Computed values

a-GaZnO (Ga:Zn = 5:1), O atom (bonded to 3 Ga; 2.89 Å from the defect) at an O vacancy (charge 0; the missing O was bonded to 3 Ga; nearest metals Ga at 1.4 Å, Ga at 1.6 Å, Ga at 2.6 Å, Ga at 3.3 Å and Ga at 3.3 Å)
functional: LAK on r2SCAN geometries
remark: such values missed their lab check; a learned potential made the glass; includes a lasting rearrangement of the glass
C_Q (e²qQ/h) of ¹⁷O: 5.75 MHz